We ran r²SCAN+U on SrCaMnTiO6 (P21) and found that its net spin moment is 0.00 μ_B/atom.